Simulation summary

Formula  Space group  Case  Functional  Remark  Result
BAs  F-43m  negative Frank partial dislocation, Burgers vector 1/3⟨111⟩, line along ⟨110⟩, fault plane (111), core structure: 5/7 ring, with every atom fourfold, dipole array with cores 14 Å apart  r2SCAN  not checked against measurements; the cell has little or no gap, so it may not be converged  shortest B-As bond length at the B core 1.96 Å; longest B–As bond length in the B dislocation core 2.30 Å; smallest B-B bond distance at the B core 1.86 Å; longest B–B bond length in the B dislocation core 1.89 Å
Si-doped β-Ga2O3 (C2/m, 1.67% of Ga sites substituted, 6.3×10²⁰ cm⁻³)  -  periodic array of neutral dopants, site beside 4 O, at the undoped r2SCAN lattice, no spin-orbit coupling  TASK on r2SCAN geometries  not checked against measurements  Fermi energy referenced to the CBM (RBA, dopant-free host, same electron density) 0.773 eV; DOS at the Fermi level in the rigid-band approximation (undoped host, same electron density) 1.4e+21 per eV per cm³
gas-phase reaction Hf(MeCp)2(CH3)2 + B(OH)(OSiH3)2 → Hf(OB(OSiH3)2)(MeCp)(CH3)2 + MeCpH  -  second reactant: a molecular model of boron's hydroxyl; surface modeled: silica; MeCpH: 1-methylcyclopentadiene  ωB97X-D3(BJ)  -  internuclear distance of the reacting H–O bond in the second reactant 0.96 Å; MBO of the reacting H–O bond in reactant 2 0.91
methylated amorphous SiO2 with 2.8 × 10¹⁴ Si-CH3/cm² and 1.4 × 10¹⁴ OH/cm² (SiOCH model)  -  reaction O-[C3H9Si]* + Hf(NMe2)4 → O-Hf(NMe2)3* + [C3H9Si]NMe2 (Hf(NMe2)4 = tetrakis(dimethylamido)hafnium) at a full inhibitor layer of (dimethylamino)trimethylsilane (bound by SiMe3(NMe2) + H* → SiC3H9* + C2H7N; 0.7 per nm²), 1.45 nm² cell  r2SCAN+rVV10  an unconfirmed saddle; one patch of a glass that a learned potential made; the slab may have a lower form  atoms-in-molecules (AIM) charge of the reacting O atom at the transition state -1.68 e; atoms-in-molecules (AIM) charge of the reacting Si atom at the transition state 3.01 e; atoms-in-molecules (AIM) charge of the reacting Hf atom at the transition state 2.42 e; atoms-in-molecules (AIM) charge of the reacting N atom at the transition state -1.26 e
amorphous In-Ga-Zn oxide (In:Ga:Zn = 5:1:3)  -  In atom (bonded to 5 O at 2.08 to 2.13 Å), defect-free, quenched sample 4  r2SCAN with semicore states  such values missed their lab check, which had only other elements; a learned potential made the glass  nuclear quadrupole interaction constant C_Q(¹¹⁵In) 185 MHz
ZrRuAs  P-62m  r2SCAN structure  r2SCAN + spin-orbit coupling + Boltzmann transport with a constant mean free path  the same calculation in r2SCAN missed its lab check; so anisotropic that a polycrystal's value can lie far from the mean  295 K ordinary Hall coeff. (low field, B along a, − for electrons, + for holes) -1.14 ×10⁻¹⁰ m³/C; ordinary Hall resistivity per unit field ρH/B at 295 K for weak B along c (negative for electron-like conduction) 22.1 ×10⁻¹⁰ m³/C; ordinary Hall effect (OHE) coefficient averaged over orientations at 295 K (weak field, negative for electrons) 6.61 ×10⁻¹⁰ m³/C
reaction GaCl(NH2)(g) + e⁻ → GaCl(g) + NH2⁺(g) + 2e⁻  -  -  CCSD(T)//ωB97X-D3(BJ)  not checked against measurements  thermochemical threshold at 0 K 12.48 eV
bare TiN(100)  -  dicarbonyl(methylcyclopentadienyl)(nitrosyl)molybdenum adsorbed on a full inhibitor layer of butanethiol (bound by BuSH → C4H9S* + ½ H2; 5.6 per nm²), less one molecule per cell,, 1.78 nm² cell  r2SCAN+rVV10  the reference layer relaxed to a lower form  closest approach of the molecule's O to any inhibitor H atom 2.46 Å; z(Mo, precursor) − z(top heavy atom, undisturbed layer) 2.1 Å; sum of the Bader net atomic charges over the adsorbed molecule -0.02 e
gas-phase reaction Bi(nPr)Cl2 → BiCl2 + nPr  -  -  PBE0-D3(BJ)  not checked against measurements  bond dissociation enthalpy (BDE) at 298 K 197.7 kJ/mol; ΔS_rxn at 298 K and 1 bar 185 J/(mol K)
gaseous TiMe⁺  -  cation of: methyltitanium  ωB97M-V//ωB97X-D3(BJ)  -  ground state multiplicity M 3
bare AlN(10-10)  -  band of the umbrella of CH3 bonded to Al and Si (mixed with the umbrella of CH3 bonded to Si; one mode per cell) at the reacting site after the step SiMe3(NMe2) → SiMe3* + NMe2*, 0.9 nm² cell  rev-vdW-DF2  the product may have lower forms  harm. freq. 1250 1/cm
GaN  F-43m  B on Ga's site at the intrinsic stacking fault on (111), charge 0  HSE06 on r2SCAN geometries  not checked against measurements  segregation energy at the site closest to the fault plane (negative = bound) -0.001 eV; segregation energy at the lowest-energy site near the fault (negative = bound) -0.007 eV
aqueous-phase redox equilibrium [FeF2(H2O)4]⁺ + e⁻ ⇌ [FeF2(H2O)4]⁰  -  -  ωB97M-V/SMD//B3LYP-D4 with no outer waters and a literature proton hydration energy  this method missed its lab check; the method's mean absolute error on like measurements is 0.49 V  standard reduction potential on the SHE scale 0.80 V
substitutional Al on the N site in the TiN(001)/m-HfO2(010)/TiN(001) MIM stack, O-rich by 7.5 per nm²  -  in the electrode's outer plane at interface 1, at a site bonded to 5 Ti, 9.4×10¹³ per cm²  HSE06  one site in one model; the defect moves or rebonds away from this site; includes another atom's leaving its site; includes a wider rearrangement of the stack; a hybrid's energy for a metal is a doubtful reference; not checked against measurements  formation energy at the electrode's Fermi level (against fcc Al and N2 molecules) -2.73 eV
amorphous mixed oxide of indium, gallium and zinc in the atomic proportions 3:1:1  -  O atom (bonded to 2 In and 1 Ga; 2.43 Å from the defect) at interstitial H (charge -1; as H on metal; nearest metals Zn at 1.6 Å, Zn at 1.7 Å, In at 2.6 Å, In at 2.7 Å and In at 3.5 Å)  r2SCAN  not checked against measurements; a learned potential made the glass; usually not the lowest form at this charge; includes a lasting rearrangement of the glass; without the cell's charged background, about 0.2 eV higher per unit of positive charge; with the core hole its sign may differ  initial-state O 1s core-level shift (CLS) from the mean O binding energy in the defect-free film -0.05 eV; ΔEB(O 1s, initial state) with respect to the same site in the defect-free cell -0.01 eV
the gas-phase dissociative ionization e⁻ + GaBr3(py) → GaBr2(py)⁺ + Br + 2 e⁻  -  py: pyridine  ωB97M-V//ωB97X-D3(BJ)  not checked against measurements  thermochemical threshold at 0 K 9.72 eV